Calculated properties

Task: estimate the DFT (r2SCAN) result for nickel-site cobalt (next to 1 Ti and 7 Zn) in TiNi3Zn2 (P-3m1) (4.17% Co-doped).
Answer: cell parameter a 4.091 Å, unit cell dimension c 9.972 Å, mean dopant-site bond length (CN = 8) 2.490 Å and per-atom volume change ΔV/V0 -0.103 %

Task: estimate the DFT-PBEsol result for SnPbGe4Si10 (Amm2).
Answer: incompressibility 77 GPa

Task: estimate the SCAN+rVV10 result for selenium-site bromine in Sb4S2SeTe3 (P1) (on 1 of 4 sublattice sites).
Answer: computed maximum gap around the Fermi energy 0.530 eV and computed E_gap (HOMO-LUMO) 0.000 eV

Task: estimate the HSE06+D3 result for a sheet of GaSF (Pnnm) (4 layers).
Answer: computed bandgap 4.8 eV

Task: estimate the hybrid DFT (HSE06) result for a (100)-oriented LaCoBN surface (P4/nmm) (t_film = 12.9 Å).
Answer: N(E) within ~0.2 eV of EF 0.193 states/eV per atom

Task: estimate the hybrid DFT (HSE06) result for InAgGa2S4 (I4/m) (remark: doubtful: it includes the strain energy of another functional's geometry).
Answer: ΔE_mix vs. I4/mcm InGaS2 and I4/mcm AgGaS2 24.03 meV/atom

Q: What does DFT (r2SCAN) give for a (110)-oriented ZrAuGa surface (F-43m) (t_film = 8.8 Å)?
A: The WF is 3.9 eV.

Q: What does PBEsol+DMFT give for osmium-site cobalt in α-OsP4 (on 1 of 6 sublattice sites)?
A: The maximum long-time d-shell magnetic moment in the paramagnetic phase is 0.090 μB and the largest unscreened (instantaneous) d-shell local moment is 1.249 μB.